Computed values

optB88-vdW run on Sr₈BiSb₅ in No. 82, Bi(Sb)× (site 1 of 2), 28-atom cell finished: DOS within ~0.4 eV of E_F = 0.755 states/eV per atom
PBEsol run on Y₂Ir₃GaSi₄ in No. 115, V(Si)× (site 3 of 3), 30-atom cell (remark: doubtful: the average over energy may be far from the value at the Fermi level itself, and can even change the other way) finished: DOS within ~0.4 eV of E_F = 0.504 states/eV per atom
PBEsol run on ordered Mg₀.₂Cd₀.₈S in No. 82 finished: mean high-frequency relative permittivity = 5.737, n_∞ (orientational average) = 2.395
HISS run on AgCu2AuSn2 in Cmcm, (010) surface, 12.6 Å film (remark: doubtful) finished: workfunction = 4.5 eV